First-principles data

Q: What does r2SCAN give for neutral hydrogen in an interstitial position in Zn<sub>6</sub>MgSe<sub>7</sub> [R3m] (42-atom supercell)?
A: The maximum atomic displacement in the host lattice is 0.399 Å.

Q: What does PBEsol give for a neutral strontium interstitial in Cu<sub>3</sub>SrO<sub>4</sub> [P4/mmm] (32-atom supercell)?
A: The maximum atomic displacement in the host lattice is 0.954 Å.

Task: estimate the PBEsol result for a neutral silver-site vacancy in a sheet of HfAg<sub>2</sub>Cl<sub>6</sub> (36 atoms per supercell, pure elements as reference).
Answer: formation energy 0.62 eV

Q: What does PBEsol give for Al<sub>3</sub>CrLa<sub>3</sub>Ge<sub>2</sub> [P-62m]?
A: The formation energy from the elements is -0.55 eV/atom.